Computed values

monoclinic-phase HfO2(-111) without adsorbates, one impact of a neutral 50 eV Ar atom, incident at 55° from the normal, on a line that passes 1.49 Å from O 0.6 Å below the top and 0.70 Å from Hf 0.9 Å below the top, slab at 0 K by r²SCAN molecular dynamics (remark: one trajectory, not a mean) -> kinetic energy of all atoms neither sputtered nor reflected at the end of the run (338 fs) 9.53 eV, net potential energy gained by the end of the 338 fs simulation 12.88 eV, total energy absorbed by the damping that represents the bulk at the final time of 338 fs 11.20 eV
bare (100) face of Si with tilted dimers in p(2×2) periodicity, one impact of a neutral 25 eV Ar atom, incident at 75° from the normal, on a line that passes 1.56 Å from Si at the top and 1.55 Å from Si 0.7 Å below the top, slab at 0 K by r²SCAN molecular dynamics (remark: one trajectory, not a mean) -> kinetic energy of all atoms neither sputtered nor reflected at the end of the run (244 fs) 2.33 eV, net potential energy gained by the end of the 244 fs simulation 1.92 eV, total energy absorbed by the damping that represents the bulk at the final time of 244 fs 0.75 eV
rearranged form of amorphous SiO2 with F, one impact of a neutral 25 eV Ar atom, incident along the normal, aimed at a point 0.1 Å from the highest Si atom, on a line that passes 0.89 Å from F 0.8 Å above the top and 0.10 Å from Si 0.4 Å below the top, slab at 0 K by r²SCAN molecular dynamics (remark: one trajectory, not a mean; a learned potential made the glass) -> kinetic energy of all atoms neither sputtered nor reflected at the end of the run (208 fs) 6.98 eV, net potential energy gained by the end of the 208 fs simulation 11.98 eV, total energy absorbed by the damping that represents the bulk at the final time of 208 fs 3.53 eV
monolayer of WS2, one impact of a neutral 25 eV Ar atom, incident along the normal, on a line that passes 1.08 Å from S at the top and 1.12 Å from W 1.6 Å below the top, slab at 0 K by r²SCAN molecular dynamics (remark: one trajectory, not a mean) -> kinetic energy of all atoms neither sputtered nor reflected at the end of the run (702 fs) 5.62 eV, net potential energy gained by the end of the 702 fs simulation 9.83 eV, total energy absorbed by the damping that represents the bulk at the final time of 702 fs 4.53 eV